Crystal; Case; Method; Remark; Result
decomposition of adsorbed CHCCCHCCO to adsorbed CHCCCHC and adsorbed CO on the Ir(100) surface; -; harmonic transition-state theory on RPBE//rev-vdW-DF2; -; "decadic logarithm of the forward rate coefficient in s⁻¹ at 200 °C 7.7; decadic logarithm of the forward rate coefficient in s⁻¹ at 300 °C 8.7; decadic logarithm of the forward rate coefficient in s⁻¹ at 400 °C 9.5; log10 of the backward rate constant in site⁻¹ s⁻¹ at 300 °C and unit coverages 3.3"
O3 on GaAs(100) (2×2) with As dimers each bearing a single H; intact molecule, surface coverage 0.78 nm^-2; r2SCAN+rVV10; "at best metastable, as a reacted form is lower in r2SCAN+rVV10; a bond of the surface opens"; "total Bader charge summed over the adsorbate atoms, net of nuclear charge -1.32 e; vacuum energy level shift on adsorption 0.02 eV"
reaction CoCp(CO)2* → CoCp(CO)* + CO* on Co/Si-terminated CoSi(100) precovered with 2.6 N(CH3)2 per nm²; surface cell area 1.56 nm²; rev-vdW-DF2; "this method missed its lab check on clean surfaces' barriers; an adsorbed state may be short-lived; no saddle, as the path falls straight to the products"; energy of the highest point on the proposed path relative to the adsorbed reactant 0.21 eV
Si; carbon-fluorine pair (C_Si–F_i), net magnetization 1 μB (q = 0), 0 μB (q = -1), metastable geometry for q = -1; DD-r2SCAN; "one charge is never the lowest (negative U); one charge would lose its carrier to a band"; "(0/-1) acceptor level above the valence band 1.21 eV; (0/-1) acceptor level below the conduction band -0.06 eV"